Simulation summary

HSE06 gives the Si_Hf-N_i associate in baddeleyite-type hafnium(IV) oxide (charge 0, spin 1/2, about C1 symmetry, nucleus: Hf with 7 O at 2.00 to 2.19 Å, 3.07 Å from the atom with the most spin) (remark: this charge is never the stable one; the isotropic part lacks core polarization) a ¹⁷⁷Hf isotropic hyperfine parameter a_iso of 19.8 MHz and an axial part (A∥ − A_iso)/2 of the ¹⁷⁷Hf hyperfine tensor of 2.51 MHz.